Relaxed structures from a DFT study of S substituting for Ni at the coincidence interface of Si-terminated NiSi2(111) with N-terminated TiN(111)

They can include metastable forms and reference structures, such as a clean host or a free molecule. Learned potentials proposed many of the starting structures, and made any amorphous part.

A periodic cell (N48Ni35SSi72Ti36), relaxed in r2SCAN with the first 45 atoms held:
192
Lattice="9.52 3.2978 0 -7.616 6.5957 0 -0.0159 -0.3525 24.9285" pbc="T T T"
Ti 0.306 1.656 19.233
Ti 2.287 3.661 19.218
Ti -0.454 4.377 19.205
Ti -3.348 4.911 19.335
Ti -6.318 5.461 19.349
Ti 3.211 0.944 19.36
Ti -2.504 2.222 19.355
Ti 8.033 2.756 19.421
Ti 5.094 3.204 19.421
Ti 4.212 5.913 19.357
Ti 1.45 6.527 19.365
Ti -1.447 7.036 19.392
N 1.895 2.041 20.399
N -0.888 2.814 20.391
N 1.159 4.834 20.39
N 4.813 1.485 20.456
N 6.697 3.858 20.46
N -1.688 5.34 20.525
N 0.177 7.631 20.457
N 0.099 0.089 20.561
N -3.789 3.319 20.61
N 3.753 4.257 20.557
N -4.71 5.871 20.609
N 3.059 7.093 20.62
Si -4.98 4.329 21.495
Si 1.004 1.163 21.707
Si -1.187 4.036 21.697
Si 2.369 4.491 21.696
Si 6.536 4.207 22.139
Si 0.58 7.601 22.135
Si -3.011 7.752 22.138
Ni -3.132 3.182 22.677
Ni -4.908 6.486 22.681
Ni 2.627 6.594 22.68
Ni 0.74 3.223 22.897
Ni 8.427 3.162 22.915
Ni 4.562 3.312 22.918
Ni -1.251 6.493 22.939
Si -1.142 2.089 23.432
Si 2.664 2.154 23.442
Si 0.696 5.419 23.445
Si 6.453 2.124 23.494
Si -3.08 5.336 23.52
Si 4.481 5.473 23.521
Si 2.723 8.744 23.526
Si -3.057 3.591 0.051
Si -4.898 6.872 0.052
Si 2.695 6.947 0.058
Si 0.795 3.599 0.176
Si 8.449 3.617 0.188
Si 4.563 3.654 0.191
Si -1.129 6.863 0.202
Ni -1.153 2.525 0.896
Ni 2.71 2.453 0.909
Ni 6.492 2.515 0.893
Ni -3.024 5.774 0.938
Ni 0.828 5.83 0.892
Ni 4.576 5.853 0.945
Ni 2.728 9.124 0.951
Si 2.696 4.688 1.641
Si 0.803 8.021 1.646
Si 0.78 1.435 1.674
Si -4.915 4.732 1.689
Si -1.092 4.715 1.654
Si 6.488 4.722 1.659
Si -3.01 7.984 1.686
Si -1.107 2.544 3.223
Si 2.728 2.511 3.237
Si 6.516 2.54 3.231
Si -2.991 5.832 3.237
Si 0.826 5.832 3.211
Si -6.798 5.861 3.246
Si 4.625 5.864 3.237
Ni 2.728 4.712 3.949
Ni 0.791 1.477 4.013
Ni -1.067 4.745 3.97
Ni 6.521 4.744 3.98
Ni -4.885 4.784 3.987
Ni -2.982 8.015 4.036
Ni 0.804 8.035 3.951
Si -2.983 3.65 4.731
Si 2.738 6.942 4.665
Si 4.65 3.646 4.768
Si 8.422 3.648 4.761
Si 0.818 3.657 4.803
Si -1.069 6.913 4.793
Si -4.939 6.977 4.818
Si -4.875 4.839 6.288
Si 2.778 4.754 6.272
Si 0.851 8.026 6.267
Si -1.07 4.692 6.359
Si 6.609 4.787 6.384
Si -2.974 8.049 6.364
Si 0.723 1.546 6.46
Ni 2.828 6.974 6.896
Ni 8.427 3.563 7.023
Ni -3.022 3.707 6.974
Ni 4.675 3.656 7.05
Ni 0.889 3.775 7.101
Ni -1.028 6.914 7.104
Ni -4.931 7.022 7.133
Si 4.646 5.836 7.807
Si -3.008 5.883 7.804
Si 0.957 5.947 7.787
Si 6.517 2.541 7.865
Si 2.779 2.634 7.92
Si -6.811 5.805 7.878
Ni -1.1 2.52 8.336
Si -3.056 3.691 9.213
Si 0.738 3.606 9.349
Si 8.313 3.601 9.328
Si 2.659 6.803 9.258
Si -1.307 6.939 9.403
Si 4.607 3.63 9.501
Si -5.192 7.141 9.529
Ni -3.246 5.992 10.043
Ni 6.467 2.429 10.139
Ni 4.624 5.818 10.102
Ni 0.414 1.571 10.233
Ni 2.666 2.768 10.22
Ni 2.406 8.861 10.188
Si -4.967 4.729 10.504
S 0.052 5.527 10.54
Si -1.54 2.593 10.729
Si 4.529 1.529 11.209
Si 6.464 4.234 11.439
Si 0.491 8.098 11.362
Si -1.901 4.893 11.461
Si 2.313 3.751 12.232
Si -6.24 5.429 12.34
Si 4.289 6.029 12.275
Si 0.387 1.592 12.354
N 4.747 1.551 12.998
N 0.176 7.655 13.029
N 6.682 3.821 13.142
N 3.771 4.444 13.074
N -1.826 5.323 13.124
N 3.058 7.118 13.118
N 0.224 -0.018 13.155
N 1.888 2.207 13.16
N 1.155 4.768 13.171
N -0.783 2.541 13.277
N -3.851 3.166 13.264
N -4.821 5.949 13.267
Ti 6.396 2.069 14.199
Ti -0.194 5.955 14.151
Ti -3.121 6.501 14.168
Ti -2.171 3.681 14.274
Ti -1.284 0.967 14.386
Ti 3.62 2.63 14.357
Ti 5.457 4.803 14.409
Ti 1.613 8.174 14.412
Ti 1.716 0.516 14.534
Ti 0.675 3.27 14.463
Ti -4.951 4.339 14.513
Ti 2.587 5.464 14.461
N -0.581 4.348 15.548
N -1.497 7.051 15.475
N 3.316 1.008 15.594
N 0.371 1.566 15.642
N -2.489 2.097 15.6
N 7.976 2.652 15.59
N 5.155 3.173 15.586
N 2.323 3.769 15.61
N -3.372 4.866 15.579
N 1.316 6.547 15.581
N -6.284 5.435 15.661
N 4.191 5.958 15.658
Ti 4.84 1.549 16.826
Ti 2.008 2.124 16.844
Ti -0.888 2.659 16.824
Ti 1.029 4.909 16.807
Ti -1.829 5.424 16.753
Ti 0.097 7.629 16.831
Ti 0.078 -0.081 16.875
Ti -3.751 3.198 16.862
Ti 6.717 3.748 16.855
Ti 3.892 4.326 16.865
Ti -4.645 5.962 16.859
Ti 2.935 7.097 16.881
N 0.71 3.235 17.993
N -2.145 3.805 18.041
N 1.657 0.467 18.067
N -1.252 1.034 18.083
N 6.428 2.115 18.14
N 3.607 2.617 18.083
N -4.99 4.327 18.109
N 5.465 4.847 18.118
N 2.638 5.42 18.064
N -0.21 6.017 18.059
N -3.055 6.518 18.094
N 1.649 8.19 18.116

A periodic cell (N48Ni35SSi72Ti36), relaxed in r2SCAN with the first 45 atoms held:
192
Lattice="9.52 3.2978 0 -7.616 6.5957 0 -0.0159 -0.3525 24.9285" pbc="T T T"
Ti 0.306 1.656 19.233
Ti 2.287 3.661 19.218
Ti -0.454 4.377 19.205
Ti -3.348 4.911 19.335
Ti -6.318 5.461 19.349
Ti 3.211 0.944 19.36
Ti -2.504 2.222 19.355
Ti 8.033 2.756 19.421
Ti 5.094 3.204 19.421
Ti 4.212 5.913 19.357
Ti 1.45 6.527 19.365
Ti -1.447 7.036 19.392
N 1.895 2.041 20.399
N -0.888 2.814 20.391
N 1.159 4.834 20.39
N 4.813 1.485 20.456
N 6.697 3.858 20.46
N -1.688 5.34 20.525
N 0.177 7.631 20.457
N 0.099 0.089 20.561
N -3.789 3.319 20.61
N 3.753 4.257 20.557
N -4.71 5.871 20.609
N 3.059 7.093 20.62
Si -4.98 4.329 21.495
Si 1.004 1.163 21.707
Si -1.187 4.036 21.697
Si 2.369 4.491 21.696
Si 6.536 4.207 22.139
Si 0.58 7.601 22.135
Si -3.011 7.752 22.138
Ni -3.132 3.182 22.677
Ni -4.908 6.486 22.681
Ni 2.627 6.594 22.68
Ni 0.74 3.223 22.897
Ni 8.427 3.162 22.915
Ni 4.562 3.312 22.918
Ni -1.251 6.493 22.939
Si -1.142 2.089 23.432
Si 2.664 2.154 23.442
Si 0.696 5.419 23.445
Si 6.453 2.124 23.494
Si -3.08 5.336 23.52
Si 4.481 5.473 23.521
Si 2.723 8.744 23.526
Si -3.099 3.551 0.048
Si -4.934 6.833 0.054
Si 2.651 6.899 0.054
Si 0.74 3.558 0.173
Si 4.52 3.608 0.189
Si 8.408 3.567 0.186
Si -1.188 6.811 0.204
Ni 2.655 2.415 0.894
Ni -1.204 2.474 0.893
Ni 6.448 2.465 0.891
Ni 0.768 5.78 0.896
Ni 4.527 5.801 0.942
Ni 2.686 9.063 0.942
Ni -3.085 5.711 0.957
Si 2.64 4.643 1.636
Si 0.753 7.966 1.646
Si 0.727 1.373 1.651
Si -4.979 4.662 1.716
Si -1.15 4.653 1.664
Si 6.434 4.67 1.658
Si -3.069 7.93 1.663
Si 2.635 2.437 3.217
Si -1.192 2.45 3.218
Si 6.434 2.45 3.224
Si 0.732 5.745 3.216
Si 4.538 5.776 3.238
Si 2.634 9.053 3.236
Si -3.095 5.727 3.258
Ni 2.64 4.638 3.939
Ni 0.708 1.365 3.967
Ni -1.158 4.633 3.997
Ni -5.005 4.664 4.038
Ni 6.435 4.653 3.982
Ni -3.088 7.927 3.987
Ni 0.72 7.941 3.957
Si 4.551 3.546 4.736
Si 8.333 3.551 4.747
Si 2.615 6.832 4.741
Si -3.085 3.546 4.757
Si 0.739 3.539 4.772
Si -1.181 6.82 4.751
Si -5.031 6.869 4.789
Si 2.654 4.633 6.266
Si -5.058 4.679 6.339
Si -3.121 7.92 6.313
Si 0.687 7.9 6.28
Si 0.615 1.377 6.375
Si -1.189 4.531 6.4
Si 6.497 4.686 6.382
Ni 8.297 3.445 7.007
Ni 4.556 3.523 7.002
Ni -3.191 3.589 7.008
Ni -1.212 6.793 7.03
Ni 2.59 6.816 7.028
Ni 0.824 3.56 7.051
Ni -5.055 6.867 7.084
Si 6.423 2.398 7.837
Si 0.666 5.738 7.83
Si 4.498 5.699 7.794
Si -3.147 5.776 7.814
Si 2.651 2.428 7.95
Si 2.575 9.035 7.853
Ni -1.286 2.402 8.268
Si 4.538 3.412 9.334
Si 8.216 3.537 9.349
Si -3.168 3.578 9.259
Si 0.412 3.599 9.271
Si 2.421 6.92 9.338
Si -1.291 6.843 9.388
Si -5.233 7.101 9.514
Ni 6.377 2.397 10.137
Ni 4.387 5.648 10.088
Ni 0.492 5.745 10.124
Ni -3.267 5.907 10.076
Ni 0.355 1.575 10.154
Ni 2.439 8.979 10.177
S 2.392 4.413 10.384
Si -5.055 4.602 10.484
Si -1.532 2.65 10.749
Si -1.493 5.026 11.346
Si 0.443 7.789 11.263
Si -2.843 7.856 11.29
Si 6.471 4.233 11.443
Si 0.412 1.625 12.289
Si -6.198 5.456 12.333
Si 4.323 6.077 12.29
Si 2.263 3.91 12.431
N 4.787 1.538 13.018
N 1.924 2.298 13.026
N 0.186 7.67 13.038
N 0.262 0.022 13.125
N 6.695 3.833 13.138
N 3.779 4.478 13.094
N -1.76 5.347 13.062
N 3.07 7.143 13.127
N -0.755 2.562 13.237
N -3.828 3.183 13.263
N 1.117 4.846 13.257
N -4.794 5.97 13.263
Ti 6.433 2.089 14.211
Ti -2.153 3.724 14.23
Ti -0.205 5.992 14.191
Ti -3.095 6.481 14.188
Ti -1.258 0.99 14.363
Ti 3.665 2.621 14.353
Ti 5.484 4.819 14.417
Ti 1.613 8.195 14.379
Ti 1.729 0.515 14.529
Ti 0.667 3.266 14.494
Ti -4.934 4.361 14.515
Ti 2.606 5.521 14.528
N -1.487 7.069 15.494
N 3.329 1.021 15.589
N 0.385 1.577 15.626
N -2.469 2.114 15.586
N 7.993 2.673 15.583
N 5.168 3.186 15.588
N 2.338 3.777 15.61
N -0.569 4.358 15.555
N -3.349 4.873 15.576
N 1.326 6.576 15.601
N -6.27 5.456 15.655
N 4.213 5.976 15.669
Ti 4.852 1.562 16.826
Ti 2.017 2.132 16.843
Ti -0.88 2.661 16.815
Ti 1.041 4.918 16.823
Ti -1.812 5.43 16.76
Ti 0.115 7.641 16.836
Ti 0.086 -0.059 16.862
Ti -3.739 3.216 16.853
Ti 6.722 3.757 16.851
Ti 3.9 4.332 16.868
Ti -4.622 5.98 16.852
Ti 2.95 7.122 16.89
N 0.714 3.236 17.992
N -2.137 3.809 18.042
N 1.664 0.471 18.063
N -1.249 1.039 18.083
N 6.434 2.125 18.141
N 3.613 2.622 18.083
N -4.978 4.338 18.112
N 5.472 4.856 18.115
N 2.646 5.432 18.066
N -0.203 6.026 18.065
N -3.045 6.523 18.096
N 1.655 8.204 18.119

A periodic cell (N48Ni35SSi72Ti36), relaxed in r2SCAN with the first 45 atoms held:
192
Lattice="9.52 3.2978 0 -7.616 6.5957 0 -0.0159 -0.3525 24.9285" pbc="T T T"
Ti 0.306 1.656 19.233
Ti 2.287 3.661 19.218
Ti -0.454 4.377 19.205
Ti -3.348 4.911 19.335
Ti -6.318 5.461 19.349
Ti 3.211 0.944 19.36
Ti -2.504 2.222 19.355
Ti 8.033 2.756 19.421
Ti 5.094 3.204 19.421
Ti 4.212 5.913 19.357
Ti 1.45 6.527 19.365
Ti -1.447 7.036 19.392
N 1.895 2.041 20.399
N -0.888 2.814 20.391
N 1.159 4.834 20.39
N 4.813 1.485 20.456
N 6.697 3.858 20.46
N -1.688 5.34 20.525
N 0.177 7.631 20.457
N 0.099 0.089 20.561
N -3.789 3.319 20.61
N 3.753 4.257 20.557
N -4.71 5.871 20.609
N 3.059 7.093 20.62
Si -4.98 4.329 21.495
Si 1.004 1.163 21.707
Si -1.187 4.036 21.697
Si 2.369 4.491 21.696
Si 6.536 4.207 22.139
Si 0.58 7.601 22.135
Si -3.011 7.752 22.138
Ni -3.132 3.182 22.677
Ni -4.908 6.486 22.681
Ni 2.627 6.594 22.68
Ni 0.74 3.223 22.897
Ni 8.427 3.162 22.915
Ni 4.562 3.312 22.918
Ni -1.251 6.493 22.939
Si -1.142 2.089 23.432
Si 2.664 2.154 23.442
Si 0.696 5.419 23.445
Si 6.453 2.124 23.494
Si -3.08 5.336 23.52
Si 4.481 5.473 23.521
Si 2.723 8.744 23.526
Si -3.094 3.605 0.049
Si -4.936 6.889 0.05
Si 2.657 6.959 0.053
Si 0.752 3.626 0.171
Si 8.416 3.636 0.186
Si 4.521 3.673 0.189
Si -1.188 6.878 0.2
Ni 2.659 2.479 0.901
Ni 6.453 2.536 0.879
Ni -1.188 2.552 0.893
Ni -3.085 5.782 0.944
Ni 0.769 5.859 0.884
Ni 4.531 5.876 0.938
Ni 2.691 9.134 0.948
Si 2.64 4.722 1.616
Si 6.442 4.749 1.634
Si 0.756 8.046 1.646
Si 0.731 1.448 1.661
Si -4.972 4.744 1.719
Si -1.147 4.743 1.658
Si -3.061 8.004 1.657
Si -1.171 2.593 3.22
Si 2.64 2.551 3.22
Si 6.445 2.574 3.208
Si -3.091 5.857 3.246
Si 0.738 5.878 3.203
Si 4.545 5.901 3.231
Si 2.645 9.177 3.245
Ni 2.639 4.767 3.907
Ni 6.451 4.787 3.936
Ni 0.712 1.488 3.987
Ni -4.988 4.793 4.043
Ni -1.158 4.804 3.986
Ni -3.065 8.055 3.977
Ni 0.723 8.075 3.952
Si -3.058 3.682 4.744
Si 0.736 3.688 4.743
Si 4.555 3.691 4.671
Si 2.621 6.967 4.718
Si 8.331 3.69 4.751
Si -5.005 7.014 4.793
Si -1.168 6.983 4.798
Si 2.65 4.82 6.248
Si 4.521 1.542 6.321
Si -4.994 4.842 6.343
Si 6.472 4.855 6.321
Si 0.713 8.087 6.279
Si 0.637 1.591 6.413
Si -1.161 4.792 6.39
Ni 4.534 3.74 6.885
Ni 8.272 3.637 7.008
Ni -3.102 3.768 6.993
Ni 0.792 3.796 6.99
Ni 2.614 7 6.982
Ni -5.02 7.073 7.086
Ni -1.19 7.071 7.111
Si -6.885 5.86 7.765
Si 4.522 5.885 7.761
Si -3.097 5.96 7.828
Si 2.692 2.722 7.859
Si 6.317 2.714 7.937
Si 0.711 5.951 7.859
Ni -1.054 2.692 8.318
Si 8.634 3.903 9.146
Si -3.014 3.725 9.252
Si 0.808 3.855 9.314
Si 2.578 6.914 9.365
Si -1.238 7.122 9.474
Si -5.02 7.282 9.491
Si 5.092 3.605 9.892
Ni 4.535 5.859 9.995
Ni 2.886 2.98 10.142
Ni -6.814 5.876 10.068
Ni 0.592 5.94 10.128
Ni -3.131 6.044 10.081
Ni 0.652 1.813 10.215
Si -4.895 4.749 10.455
S 0.474 9.028 10.642
Si -1.387 2.714 10.733
Si 4.499 1.532 11.2
Si -1.402 5.1 11.323
Si 6.843 4.076 11.469
Si 2.391 3.712 12.19
Si 4.329 5.982 12.191
Si 1.192 6.46 12.178
Si 0.421 1.619 12.333
Si -6.187 5.513 12.275
N 2.896 7.092 12.869
N 4.792 1.554 12.962
N 0.253 -0.004 13.123
N 3.804 4.445 13.074
N 1.23 4.878 13.06
N -1.734 5.327 13.062
N 1.915 2.242 13.155
N 6.75 3.769 13.168
N 5.645 6.453 13.221
N 0.228 7.499 13.195
N -0.756 2.555 13.26
N -4.809 5.925 13.253
Ti -3.096 6.48 14.141
Ti -2.167 3.701 14.199
Ti -1.161 8.615 14.169
Ti 3.662 2.607 14.349
Ti -1.235 0.979 14.41
Ti 5.497 4.791 14.386
Ti -0.283 5.92 14.367
Ti 1.739 0.525 14.52
Ti 0.688 3.282 14.465
Ti -4.947 4.332 14.494
Ti 2.638 5.411 14.532
Ti 1.631 8.21 14.456
N -3.379 4.849 15.55
N -1.504 7.052 15.514
N 3.338 1.002 15.586
N 0.394 1.582 15.629
N -2.474 2.103 15.581
N 7.987 2.652 15.602
N 5.181 3.164 15.572
N 2.342 3.761 15.609
N -0.586 4.316 15.585
N 1.359 6.545 15.624
N -6.263 5.433 15.651
N 4.218 5.955 15.656
Ti 4.857 1.54 16.829
Ti 2.021 2.138 16.828
Ti -0.885 2.67 16.808
Ti -3.74 3.186 16.84
Ti 1.05 4.898 16.842
Ti -1.839 5.407 16.767
Ti -4.644 5.966 16.838
Ti 0.099 -0.085 16.87
Ti 6.735 3.74 16.852
Ti 3.898 4.329 16.863
Ti 2.959 7.098 16.9
Ti 0.119 7.632 16.859
N 0.714 3.226 17.998
N -2.147 3.797 18.046
N 1.67 0.472 18.064
N -1.243 1.034 18.078
N 6.434 2.116 18.146
N 3.616 2.614 18.081
N -4.975 4.328 18.106
N 5.476 4.846 18.113
N 2.647 5.419 18.07
N -0.21 6.013 18.063
N -3.052 6.517 18.096
N 1.661 8.197 18.122

A periodic cell (N48Ni35SSi72Ti36), relaxed in r2SCAN with the first 45 atoms held:
192
Lattice="9.52 3.2978 0 -7.616 6.5957 0 -0.0159 -0.3525 24.9285" pbc="T T T"
Ti 0.306 1.656 19.233
Ti 2.287 3.661 19.218
Ti -0.454 4.377 19.205
Ti -3.348 4.911 19.335
Ti -6.318 5.461 19.349
Ti 3.211 0.944 19.36
Ti -2.504 2.222 19.355
Ti 8.033 2.756 19.421
Ti 5.094 3.204 19.421
Ti 4.212 5.913 19.357
Ti 1.45 6.527 19.365
Ti -1.447 7.036 19.392
N 1.895 2.041 20.399
N -0.888 2.814 20.391
N 1.159 4.834 20.39
N 4.813 1.485 20.456
N 6.697 3.858 20.46
N -1.688 5.34 20.525
N 0.177 7.631 20.457
N 0.099 0.089 20.561
N -3.789 3.319 20.61
N 3.753 4.257 20.557
N -4.71 5.871 20.609
N 3.059 7.093 20.62
Si -4.98 4.329 21.495
Si 1.004 1.163 21.707
Si -1.187 4.036 21.697
Si 2.369 4.491 21.696
Si 6.536 4.207 22.139
Si 0.58 7.601 22.135
Si -3.011 7.752 22.138
Ni -3.132 3.182 22.677
Ni -4.908 6.486 22.681
Ni 2.627 6.594 22.68
Ni 0.74 3.223 22.897
Ni 8.427 3.162 22.915
Ni 4.562 3.312 22.918
Ni -1.251 6.493 22.939
Si -1.142 2.089 23.432
Si 2.664 2.154 23.442
Si 0.696 5.419 23.445
Si 6.453 2.124 23.494
Si -3.08 5.336 23.52
Si 4.481 5.473 23.521
Si 2.723 8.744 23.526
Si -3.096 3.582 0.051
Si -4.938 6.866 0.054
Si 2.654 6.934 0.056
Si 0.747 3.599 0.174
Si 4.523 3.647 0.193
Si 8.411 3.605 0.19
Si -1.189 6.849 0.205
Ni -1.194 2.517 0.895
Ni 2.657 2.454 0.899
Ni 6.453 2.502 0.898
Ni 0.768 5.828 0.898
Ni 4.53 5.846 0.947
Ni -3.089 5.753 0.952
Ni 2.686 9.102 0.952
Si 2.641 4.69 1.633
Si 0.731 1.415 1.66
Si -4.977 4.712 1.729
Si -1.152 4.705 1.66
Si 6.439 4.715 1.654
Si -3.068 7.974 1.67
Si 0.758 8.01 1.667
Si -1.179 2.53 3.224
Si 2.637 2.508 3.224
Si 6.444 2.522 3.235
Si 0.734 5.827 3.22
Si 4.544 5.856 3.246
Si -3.095 5.81 3.255
Si 2.639 9.129 3.252
Ni 2.64 4.717 3.929
Ni 0.714 1.439 3.984
Ni -1.165 4.729 3.985
Ni 6.448 4.733 3.966
Ni -3.082 8.008 3.997
Ni 0.732 8.017 3.992
Ni -4.994 4.752 4.056
Si 0.734 3.631 4.75
Si 4.557 3.644 4.726
Si -3.076 3.623 4.762
Si 8.335 3.639 4.769
Si -1.178 6.91 4.774
Si 2.634 6.906 4.766
Si -5.023 6.963 4.82
Si 2.661 4.734 6.267
Si -3.109 8.044 6.329
Si 0.707 8.006 6.322
Si 0.613 1.516 6.415
Si -1.196 4.678 6.383
Si -5.029 4.812 6.364
Si 6.498 4.788 6.367
Ni 4.563 3.645 6.975
Ni 8.309 3.568 7.033
Ni -3.162 3.685 7.009
Ni 0.78 3.708 7.003
Ni -1.218 6.929 7.064
Ni 2.646 6.896 7.057
Ni -5.046 7.029 7.131
Si -3.134 5.907 7.827
Si 0.66 5.86 7.84
Si 6.415 2.532 7.856
Si 2.65 2.634 7.893
Si 2.59 9.172 7.865
Si 4.566 5.848 7.987
Ni -1.194 2.53 8.3
Si -3.011 3.814 9.237
Si 0.525 3.728 9.293
Si 4.623 3.736 9.308
Si 2.431 7.042 9.295
Si 8.288 3.647 9.387
Si -1.331 7.041 9.495
Si -5.156 7.204 9.6
Ni 6.389 2.614 10.139
Ni 0.473 5.893 10.123
Ni -3.252 5.998 10.082
Ni 0.408 1.69 10.213
Ni 2.689 2.897 10.187
Ni 2.542 9.048 10.203
Si -4.989 4.438 10.438
S 2.6 5.159 10.565
Si -1.529 2.708 10.756
Si 4.516 1.574 11.225
Si 0.428 7.948 11.249
Si -1.462 5.089 11.321
Si 6.365 4.381 11.534
Si 4.429 5.98 12.141
Si 0.405 1.589 12.341
Si 2.323 3.737 12.331
Si -6.21 5.423 12.323
N 4.763 1.564 13.01
N -1.763 5.347 13.046
N 0.185 7.688 13.015
N 3.801 4.406 13.13
N 3.081 7.12 13.127
N 0.242 -0.011 13.16
N 1.901 2.192 13.187
N 6.716 3.832 13.181
N 1.158 4.749 13.206
N -4.796 5.944 13.243
N -0.76 2.543 13.267
N -3.822 3.165 13.288
Ti -0.174 5.957 14.141
Ti -3.091 6.478 14.133
Ti 6.422 2.075 14.177
Ti -2.153 3.708 14.212
Ti -1.261 0.973 14.392
Ti 3.644 2.621 14.386
Ti 5.463 4.813 14.439
Ti 2.61 5.492 14.439
Ti 1.622 8.172 14.375
Ti 1.732 0.503 14.525
Ti 0.68 3.256 14.495
Ti -4.942 4.332 14.494
N -0.571 4.355 15.546
N -1.484 7.055 15.463
N 3.329 1 15.594
N 0.387 1.561 15.648
N -2.47 2.11 15.596
N 7.988 2.655 15.584
N 5.171 3.173 15.596
N 2.335 3.771 15.622
N -3.353 4.87 15.56
N 1.331 6.551 15.574
N -6.27 5.435 15.656
N 4.202 5.963 15.66
Ti -1.815 5.427 16.747
Ti 4.851 1.552 16.83
Ti -0.883 2.664 16.825
Ti 1.041 4.915 16.81
Ti 0.11 7.631 16.824
Ti 0.088 -0.079 16.873
Ti 2.014 2.115 16.854
Ti -3.736 3.212 16.856
Ti 6.72 3.747 16.864
Ti 3.899 4.329 16.871
Ti -4.626 5.967 16.853
Ti 2.945 7.1 16.875
N 0.715 3.236 17.992
N -2.138 3.81 18.04
N 1.664 0.462 18.067
N -1.246 1.035 18.082
N 6.435 2.116 18.14
N 3.613 2.618 18.083
N -4.984 4.33 18.108
N 5.471 4.854 18.116
N 2.644 5.425 18.067
N -0.204 6.019 18.057
N -3.048 6.516 18.093
N 1.655 8.19 18.114
